formula  space group  system  observed  theory  remark  result
La5Si3  I4/mcm  -  -  DFT-PBE  -  near-Fermi-level density of states (DOS, window half-width ≈ 0.4 eV) 1.017 states/eV per atom
Zr₂TaC  P6₃/mmc, no. 194  -  -  DFT-PBE  doubtful: it includes the strain energy of another functional's geometry  formation energy per atom -0.30 eV atom⁻¹
FeGa₂Te₄  P4̄2m, no. 111  +1% biaxial strain in the (001) plane  -  DFT-r2SCAN  not the ground state  near-Fermi-level density of states (DOS, window half-width ≈ 0.2 eV) 0.036 states/eV per atom; degree of spin polarisation around EF -33.22 %; largest atomic spin magnetic moment 3.252 μ_B
CoNiSi₄  Fd3̄m, no. 227  -  -  DFT-r2SCAN  -  formation energy per atom -0.43 eV atom⁻¹
Ba₂LaNbO₆  Fm3̄m, no. 225  -  -  DFT-PBE  -  theoretical smallest direct gap 3.101 eV
Ir₄SiGe  P6̄m2, no. 187  -  -  DFT-PBEsol  -  near-Fermi-level density of states (DOS, window half-width ≈ 0.2 eV) 0.494 states/eV per atom
LiAgClBr  P4/mmm, no. 123  -  -  DFT-PBE  -  average ε∞ 4.245
CdMnS₂  P3̄m1, no. 164  -  -  DFT-PBE  not the ground state  lowest Γ-point phonon frequency excluding acoustic modes (imaginary reported as negative) 61.22 cm^-1
TaWC₂  R3̄m, no. 166  +3.6% uniaxial strain along [0001]  -  DFT (LDA)  -  near-Fermi-level density of states (DOS, window half-width ≈ 0.2 eV) 0.392 states/eV per atom; average electron speed at the Fermi level 7.432 10⁵ m/s
Pb₃STe₂  I4/mmm, no. 139  -  -  rSCAN  -  formation energy per atom -0.51 eV atom⁻¹
CoNiAl  F4̄3m, no. 216  on the lattice of CoCuAl  -  LAK  -  total magnetic moment per atom 0.77 μB/atom
CuCdS2  P-4m2  -  -  DFT-r2SCAN  -  near-Fermi-level density of states (DOS, window half-width ≈ 0.2 eV) 0.800 states/eV per atom; average electron speed at the Fermi level 2.915 10⁵ m/s
SiGe  Fm3̄m, no. 225  on the lattice of SiSn  -  DFT-PBEsol  doubtful  average electron speed at the Fermi level 13.35 10⁵ m/s
InVTe4  P2/m  +2.25% biaxial strain in the (001) plane, other dimensions held  -  PBE+D3(BJ)  -  near-Fermi-level density of states (DOS, window half-width ≈ 0.2 eV) 0.770 states/eV per atom; degree of spin polarisation around EF 18.46 %; largest atomic spin magnetic moment 1.053 μ_B; strain energy 6.126 meV atom⁻¹; average of the two in-plane principal stresses (tension taken as positive) 1.562 GPa
Mg₄HfZrO₈  C2/m, no. 12  -  -  rVV10  -  electron effective mass 1.17 mₑ
Sn₂BiTaO₆  R3̄, no. 148  -  -  DFT (LDA)  -  mean atomic volume 14.0 Å³/atom
MoTe₂  -  sheet  -  DFT-HSE06  -  theoretical VBM–CBM gap 1.67 eV
Co₂AgAl₂  R3̄m, no. 166  -  -  DFT (LDA)  -  total magnetic moment per atom 0.44 μB/atom
HfSn3O8  Cmmm  at 3 GPa  -  rev-vdW-DF2  -  theoretical smallest direct gap 1.122 eV
TiAlNb₅Ru₇  Amm2, no. 38  -  -  DFT-PBE  -  formation energy per atom -0.39 eV atom⁻¹
InAl₃SbAs₃  R3m, no. 160  -  -  MACE-MPA-0 (machine-learned potential)  -  formation energy per atom -0.31 eV atom⁻¹
Ni3Cu  P-6m2  -  -  BLYP  -  near-Fermi-level density of states (DOS, window half-width ≈ 0.2 eV) 1.471 states/eV per atom; average electron speed at the Fermi level 2.185 10⁵ m/s; degree of spin polarisation around EF -75.47 %; largest atomic spin magnetic moment 0.658 μ_B
LiNbO3-type MnTiO₃  -  -  -  DFT-r2SCAN  not the ground state  total magnetic moment per atom 1.00 μB/atom
In4Te2SeS  Pm  -  -  DFT-PBE  -  theoretical VBM–CBM gap 0.72 eV
LaYO₃  P3m1, no. 156  -2.4% biaxial strain in the (0001) plane  -  DFT-PBEsol  -  strain energy 14.89 meV atom⁻¹; average of the two in-plane principal stresses (tension taken as positive) -6.863 GPa
CuZr  Cm, no. 8  -0.5% biaxial strain in the (001) plane  -  DFT-r2SCAN  -  mean atomic volume 17.3 Å³/atom
In₂GeSiO₇  Cm, no. 8  -  -  DFT-PBEsol  -  formation energy per atom -2.02 eV atom⁻¹
m-HfO₂  -  -  band gap = 5.8 eV (monoclinic)  HSEsol  -  theoretical VBM–CBM gap 5.48 eV
WC-type TaAs  -  -1.5% biaxial strain in the (0001) plane  -  rSCAN  -  mean atomic volume 17.0 Å³/atom
CdZnTe₂  P3m1, no. 156  -0.75% biaxial strain in the (0001) plane  -  PBE+D3(BJ)  -  orientationally averaged effective hole mass (harmonic average) 0.204 mₑ; strain energy 0.877 meV atom⁻¹; average of the two in-plane principal stresses (tension taken as positive) -0.608 GPa
TiNbCu₂  Pmm2, no. 25  at 4 GPa  -  WC  -  near-Fermi-level density of states (DOS, window half-width ≈ 0.2 eV) 0.707 states/eV per atom; average electron speed at the Fermi level 3.869 10⁵ m/s
Li2LaGa  Fm-3m  -  -  WC  -  average electron speed at the Fermi level 3.555 10⁵ m/s